Computed values

| Formula | Space group | Theory | Enthalpy of formation [eV atom⁻¹] |
|---|---|---|---|
| nickel rhodium hydride (NiRhH₂) | C2/m | PBEsol | -0.07 |
| TlOBr | C2/m | r2SCAN+rVV10 | -0.71 |
| LaPt2Si | Cmcm | r²SCAN | -1.23 |
| potassium antimonide (KSb₂) | Fd3̄m | r²SCAN | -0.32 |
| perovskite SmCrO₃ | - | r²SCAN | -3.19 |
| potassium nickel fluoride (K₂NiF₅) | P2₁2₁2₁ | r2SCAN+U | -2.56 |
| Li-Hg-Bi compound Li₆HgBi | P6̄m2 | r2SCAN+rVV10 | -0.38 |
| Sr₃As₁₀P₄ | P2₁/c | r2SCAN+rVV10 | -0.51 |
| Zr₄ON₃ | Pm3̄m | r²SCAN | -2.08 |
| Ca-Cd-In compound Ca₂CdIn | Fm3̄m | PBEsol | -0.45 |
| Mg-Pt-In compound MgPtIn | F4̄3m | PBEsol | -0.56 |
| ZnIn2P2O7 | P-421m | r²SCAN | -1.92 |